Computed values

RbScTe<sub>2</sub> (R-3m, No. 166), (10-17) surface plane by r²SCAN+rVV10 -> E<sub>surf</sub> 0.41 J/m2
lutetium iron garnet (Lu<sub>3</sub>Fe<sub>5</sub>O<sub>12</sub>) by r²SCAN+U -> total magnetic moment per atom 0.25 Bohr magnetons per atom [experiment: saturation moment per atom 0.254 μB (garnet, 0 K)]
La2Au2In (P4/mbm) by r²SCAN+rVV10 -> cell volume per atom 26.3 Å³ per atom
RbYTi<sub>2</sub>O<sub>6</sub> (P4/mmm, No. 123), (001) surface plane by r2SCAN (remark: may be polar) -> E<sub>surf</sub> 1.60 J/m2
KSnCl<sub>3</sub> (Pna2<sub>1</sub>, No. 33) by r²SCAN+rVV10 -> bulk modulus B<sub>0</sub> 12 GPa
CsCuAl2Hf4N8 (P-3m1) by r2SCAN -> cell volume per atom 13.1 Å³ per atom
Pb<sub>2</sub>CdS<sub>3</sub> (P2<sub>1</sub>/m, No. 11) by r²SCAN+rVV10 -> formation energy per atom -0.68 eV per atom
KNaSr<sub>3</sub>Ir<sub>8</sub>Si<sub>8</sub> (Cmmm, No. 65) by r²SCAN+rVV10 -> D<sub>calc</sub> 8.86 g/cm³, decomposition energy ΔE<sub>d</sub> (compound minus competing phases) 22 meV atom⁻¹, atomisation energy per atom 5.91 eV per atom, D(E<sub>F</sub>) 0.29 per eV per atom
HgZn<sub>2</sub>BeTe<sub>4</sub> (P-42m, No. 111) by r2SCAN -> total magnetic moment per atom 0.00 Bohr magnetons per atom
Zr<sub>6</sub>Ta<sub>5</sub>C<sub>10</sub>O<sub>2</sub> (P-3m1, No. 164) by r2SCAN -> cell volume per atom 12.1 Å³ per atom
Hf2TaC3 (C2/m) by r2SCAN -> bulk modulus B<sub>0</sub> 278 GPa
MoSiO<sub>2</sub>(PO<sub>4</sub>) (P2<sub>1</sub>/c, No. 14) by r²SCAN+U+rVV10 -> cell volume per atom 11.9 Å³ per atom